## amorphous SiO2 film surface with an areal OH density of 4.1/nm², (ethylcyclopentadienyl)(pyrrolyl)ruthenium adsorbed on a full inhibitor layer of bis(dimethylamino)dimethylsilane (bound by SiMe2(NMe2)2 + H* → SiC4H12N* + C2H7N; 2.1 per nm²), less one molecule per cell,, slab cell with a surface area of 1.45 nm²
ωB97M-V//r2SCAN+rVV10 results
remark: not checked against measurements; one patch of a glass that a learned potential made; the reference layer relaxed to a lower form; the slab has a lower form
non-dissociative adsorption energy (negative if bound): -1.09 eV